{"compound": "cubic yttrium(III) oxide", "system": "Si substitutional on Y (Si_Y), charge 0, spin 1/2, on the Y site with 6 O at a mean 2.28 Å, about C1 symmetry, nucleus: O with 4 Y at 2.21 to 2.30 Å, 4.17 Å from the atom with the most spin", "method": "r2SCAN on HSE06 geometries", "remark": "this charge is never the stable one; in a test radical the isotropic part was over 25% off the all-electron value", "isotropic ¹⁷O hyperfine coupling a [MHz]": -15.4, "axial ¹⁷O hyperfine coupling b (A∥ = a + 2b) [MHz]": -2.84}
{"compound": "anatase TiO2", "space_group": "I41/amd", "system": "Mg on Ti's site next to interstitial H, charge 0, spin 1/2, about Cs symmetry, nucleus: O with 3 Ti at 1.91 to 2.00 Å, 2.7 Å from the atom with the most spin, mean of 2 alike", "method": "PBEsol on HSE06 geometries", "remark": "this charge is never the stable one", "isotropic ¹⁷O hyperfine coupling a [MHz]": -7.59, "axial ¹⁷O hyperfine coupling b (A∥ = a + 2b) [MHz]": -10.1, "quadrupole coupling eQVzz/h of ¹⁷O [MHz]": -1.09, "net spin on the atom (in its Voronoi cell) [electrons]": 0.064}
{"compound": "HfZrO4", "space_group": "Pc", "system": "W on Hf's site next to a vacancy of O, polar orthorhombic phase, Hf and Zr in alternate (001) planes, charge 0, spin 1, on the O site with 2 Hf and 2 Zr at a mean 2.19 Å, about C1 symmetry, nucleus: O with 1 W at 2.07 Å, 1 Hf at 2.12 Å and 1 Zr at 2.12 Å, 2.07 Å from the atom with the most spin", "method": "DD-PBE0 on HSE06 geometries", "isotropic ¹⁷O hyperfine coupling a [MHz]": 1.81, "axial ¹⁷O hyperfine coupling b (A∥ = a + 2b) [MHz]": 2.15, "quadrupole coupling eQVzz/h of ¹⁷O [MHz]": 2.55, "net spin on the atom (in its Voronoi cell) [electrons]": 0.075}
{"compound": "monoclinic zirconium oxide", "system": "Mg–Si defect pair (Mg_Zr–Si_Zr), charge -1, spin 1/2, about C1 symmetry, nucleus: O with 2 Zr at 2.09 to 2.15 Å, with the most spin", "method": "r2SCAN on HSE06 geometries", "remark": "this charge is never the stable one; in a test radical the isotropic part was over 25% off the all-electron value", "isotropic ¹⁷O hyperfine coupling a [MHz]": -94.9, "axial ¹⁷O hyperfine coupling b (A∥ = a + 2b) [MHz]": -120}